Computed values

bare copper(111), tricarbonyl(1,3-cyclohexadiene)ruthenium adsorbed on a full inhibitor layer of 3-hexyne (bound by hexyne → C6H9* + ½ H2; 2.7 per nm²), supercell area of 1.48 nm² by transition-state theory on optB88-vdW//r2SCAN+rVV10 (remark: not checked against measurements; with estimated vibrations) => log10 of the rate constant of molecular desorption in s⁻¹ (150 °C) 11.6, log10 of the rate constant of molecular desorption in s⁻¹ (250 °C) 12.9
bare ruthenium(0001), bis(cyclopentadienyl)dimethylhafnium adsorbed on a full inhibitor layer of butanethiol (bound by BuSH → C4H9S* + ½ H2; 5.7 per nm²), supercell area of 1.57 nm² by transition-state theory on optB88-vdW//r2SCAN+rVV10 (remark: not checked against measurements; with estimated vibrations) => log10 of the rate constant of molecular desorption in s⁻¹ (150 °C) 10.4, log10 of the rate constant of molecular desorption in s⁻¹ (250 °C) 11.9, log10 of the rate constant of molecular desorption in s⁻¹ (350 °C) 12.8
a-SiO₂ (4.1 OH/nm²), hydridodimethylaluminium adsorbed on a full inhibitor layer of (dimethylamino)trimethylsilane (bound by SiMe3(NMe2) + H* → SiC3H9* + C2H7N; 2.8 per nm²), supercell area of 1.45 nm² by transition-state theory on HSE06-D3(BJ)//r2SCAN+rVV10 (remark: not checked against measurements; one patch of a glass that a learned potential made; the slab has a lower form; with estimated vibrations) => log10 of the rate constant of molecular desorption in s⁻¹ (150 °C) 11.6
clean TiN(100) surface, bis(N,N'-diisopropylacetamidinato)manganese adsorbed on a full inhibitor layer of aniline (bound by aniline → C6H6N* + ½ H2; 4.5 per nm²), supercell area of 1.78 nm² by transition-state theory on optB88-vdW//r2SCAN+rVV10 (remark: not checked against measurements; with estimated vibrations) => log10 of the rate constant of molecular desorption in s⁻¹ (150 °C) 10.2, log10 of the rate constant of molecular desorption in s⁻¹ (250 °C) 12.2